* CaPt3B (P-6m2), O_i^0 center, 30 atoms per supercell: r2SCAN meta-GGA mean density of states in a window of roughly ±0.4 eV centred on EF 0.266 states/eV per atom
* YNbAsO (P4/nmm): HSE06 hybrid DFT mean density of states in a window of roughly ±0.4 eV centred on EF 0.372 states/eV per atom
* AgTe3I (Pmna), S_Te center (3-fold site), 1 out of 24: GGA-PBEsol calculated widest DOS gap near the Fermi level EF 0.706 eV, calculated gap between the highest occupied and lowest unoccupied levels 0.706 eV
* MgAlGaSe2Te2 (C2): r2SCAN meta-GGA Voigt–Reuss–Hill shear modulus 18.66 GPa, Young's modulus (Voigt–Reuss–Hill average) 47.35 GPa, enthalpy of mixing ΔH_mix from the C2 end members MgGa2Se2Te2 and MgAl2Se2Te2 0.856 meV/atom, Voigt-Reuss-Hill Poisson ratio ν_VRH 0.269, polycrystalline P-wave velocity 3.685 km/s, transverse wave speed cT in a polycrystalline solid 2.072 km/s
* B11 TiAu, Sn_Ti center, 1 out of 16: PET-MAD-S 1.6 (machine-learned potential) substitution energy E_sub 0.94 eV
* Sc7NiCl12 (R-3): PBEsol0 (remark: doubtful) calculated widest DOS gap near the Fermi level EF 1.775 eV, calculated gap between the highest occupied and lowest unoccupied levels 1.775 eV
* Ba5SrZn6Ga2 (P1), dopants close together: HISS (remark: doubtful: it includes the strain energy of another functional's geometry) pair interaction energy (negative = attractive) 0.033 eV
* Sc3GeN2 (P63/mmc), N_i^0 center, 36 atoms per supercell: r²SCAN+SOC mean density of states in a window of roughly ±0.4 eV centred on EF 0.208 states/eV per atom